Formula, Space group, System, Method, Remark, Electron effective mass [m_0], expt.
monoclinic LiSb3O8, C2/m, -, SCAN, -, 0.36, -
LaSH, P-6m2, at 6 GPa, GGA-PBEsol, -, 0.35, -
tetragonal NaCaIrH6, P4/nmm, "biaxial ε∥ = -0.8%, (001) plane", GGA-PBEsol, -, 0.52, -
monoclinic KPbCoH6, Cm, -, GGA-PBEsol, doubtful, 0.83, -
orthorhombic CaMgTi4O10, Amm2, -, r2SCAN+rVV10, doubtful, 1.35, -
CdSe, R-3m, -, r2SCAN+D3(BJ), -, 0.16, "CdSe (wurtzite, P63mc): electron mass 0.13 m_e (300 K)"
tetragonal SnZrO3, P4mm, "ε = +1% along [110], all other strain components zero", r²SCAN, -, 0.34, -
rhombohedral KBiSeTe, R3m, -, LDA, -, 0.14, -